Calculated properties

We ran PET-MAD-S 1.6 (machine-learned potential) on Si2GeN4 [Imma] and found that its ΔH_mix relative to Ge3N4 (Fd-3m) and Si3N4 (Fd-3m) is 49.79 meV/atom.